Simulation summary

HSE predicts that silver hexafluoroaluminate in C2/m, No. 12 has a computed least direct gap of 3.37 eV.
RPBE predicts that the (0001) face of Pt<sub>19</sub>Ag<sub>6</sub>Au<sub>5</sub>B<sub>4</sub> in P31m, No. 157 has an adsorption energy of C by RPBE of 3.94 eV, an adsorption energy of CH3 by RPBE of 1.02 eV and an adsorption energy of C less that of CH3 by RPBE of 2.91 eV.
r²SCAN predicts that K<sub>3</sub>LiNb<sub>4</sub>O<sub>12</sub> in P4mm, No. 99 has a bulk modulus of 129 GPa.
r²SCAN predicts that the (0001) face of dizirconium carbide in P-3m1, No. 164 has a work function of 3.7 eV.